DFT results

According to LAK on r²SCAN geometries, an O atom (bonded to 2 In, 1 Ga and 1 Zn; 3.66 Å from the defect) at interstitial H (charge -1; as H on metal; nearest metals Zn at 1.6 Å, In at 1.9 Å, Zn at 2.6 Å, Ga at 3.0 Å and In at 3.3 Å) in InGaZnO$_4$ in the amorphous phase (remark: such values missed their lab check; a learned potential made the glass; usually not the lowest form at this charge; the sign means little, as η is near 1) has a ¹⁷O quadrupolar coupling constant C_Q of 2.46 MHz.